DFT results

Task: estimate the r2SCAN result for amorphous InGaZnO₄ (quenching rate = 270 K/ps) with one O atom replaced by F (Fermi level at Ec, reference states 1/2 F₂ and 1/2 O₂, first shell of the O site before defect formation: Ga 1.90 Å, Zn 1.98 Å, Zn 2.05 Å, In 2.19 Å) (remark: a learned potential made the glass; not checked against measurements; one site in one model).
Answer: charged-state formation energy (q = +1) -1.05 eV